DFT results

## SrGa2Te4 in I4/m
r2SCAN+rVV10 results
electron DOS effective mass: 0.28 m0
effective density of states in the conduction band at 300 K: 3.8e+18 cm⁻³
CB1–CB2 separation: 2.10 eV
effective mass of holes: 0.42 m0
hole DOS effective mass: 0.61 m0
effective density of states at the valence band edge at 300 K: 1.2e+19 cm⁻³

## RbInO2 in R-3m
DFT (r2SCAN) results
electron DOS effective mass: 0.31 m0
effective density of states in the conduction band at 300 K: 4.3e+18 cm⁻³
CB1–CB2 separation: 2.88 eV
effective mass of holes: 2.5 m0
hole DOS effective mass: 12 m0
effective density of states at the valence band edge at 300 K: 1e+21 cm⁻³

## C14H10ClN3O3S in P-1
r2SCAN+rVV10 results
electron DOS effective mass: 6.9 m0
effective density of states in the conduction band at 300 K: 4.5e+20 cm⁻³
CB1–CB2 separation: 0.16 eV
hole DOS effective mass: 15 m0
effective density of states at the valence band edge at 300 K: 1.5e+21 cm⁻³
energy separation between the two highest valence bands: 0.04 eV

## RbTl(BH4)2 in R-3m
DFT (r2SCAN) results
electron DOS effective mass: 3.3 m0
effective density of states in the conduction band at 300 K: 1.5e+20 cm⁻³
CB1–CB2 separation: 0.69 eV
effective mass of holes: 1.3 m0
hole DOS effective mass: 1.2 m0
effective density of states at the valence band edge at 300 K: 3.4e+19 cm⁻³

## C12H18NiO4 in P-1
r2SCAN+rVV10 results
electron DOS effective mass: 17 m0
effective density of states in the conduction band at 300 K: 1.7e+21 cm⁻³
CB1–CB2 separation: 0.34 eV
effective mass of holes: 3.9 m0
hole DOS effective mass: 5.6 m0
effective density of states at the valence band edge at 300 K: 3.3e+20 cm⁻³

## CoGaWO6 in P42nm
r2SCAN+U results
electron DOS effective mass: 1.3 m0
effective density of states in the conduction band at 300 K: 3.6e+19 cm⁻³
CB1–CB2 separation: 0.23 eV
effective mass of holes: 3.4 m0
hole DOS effective mass: 4.1 m0
effective density of states at the valence band edge at 300 K: 2.1e+20 cm⁻³

## Ag2AlF5 in Cmcm
DFT (r2SCAN) results
electron DOS effective mass: 0.55 m0
effective density of states in the conduction band at 300 K: 1e+19 cm⁻³
CB1–CB2 separation: 2.46 eV
effective mass of holes: 17 m0
hole DOS effective mass: 23 m0
effective density of states at the valence band edge at 300 K: 2.7e+21 cm⁻³

## RbK2Ni2F7 in I4/mmm
r2SCAN+U results
electron DOS effective mass: 8.2 m0
effective density of states in the conduction band at 300 K: 5.9e+20 cm⁻³
CB1–CB2 separation within the CBM spin channel: 0.00 eV
effective mass of holes: 35 m0
hole DOS effective mass: 27 m0
effective density of states at the valence band edge at 300 K: 3.6e+21 cm⁻³

## SmMo2O7F in P2/c
DFT (r2SCAN) results
electron DOS effective mass: 7.1 m0
effective density of states in the conduction band at 300 K: 4.8e+20 cm⁻³
CB1–CB2 separation: 0.08 eV
effective mass of holes: 3.3 m0
hole DOS effective mass: 6.8 m0
effective density of states at the valence band edge at 300 K: 4.5e+20 cm⁻³

## K2FeCr2O8·2H2O in P-1
r2SCAN+U results
electron DOS effective mass: 6.4 m0
effective density of states in the conduction band at 300 K: 4e+20 cm⁻³
CB1–CB2 separation within the CBM spin channel: 0.03 eV
energy separation to the opposite-spin conduction band minimum: 0.03 eV
hole DOS effective mass: 19 m0
effective density of states at the valence band edge at 300 K: 2.1e+21 cm⁻³

## Ba6Rh2AsI3 in C2/m
r2SCAN+rVV10 results
electron DOS effective mass: 2.8 m0
effective density of states in the conduction band at 300 K: 1.1e+20 cm⁻³
CB1–CB2 separation: 0.35 eV
effective mass of holes: 3.5 m0
hole DOS effective mass: 4.7 m0
effective density of states at the valence band edge at 300 K: 2.6e+20 cm⁻³

## C8H16N6O6S2 in P-1
r2SCAN+rVV10 results
electron DOS effective mass: 7.5 m0
effective density of states in the conduction band at 300 K: 5.2e+20 cm⁻³
CB1–CB2 separation: 0.54 eV
effective mass of holes: 13 m0
hole DOS effective mass: 11 m0
effective density of states at the valence band edge at 300 K: 9.6e+20 cm⁻³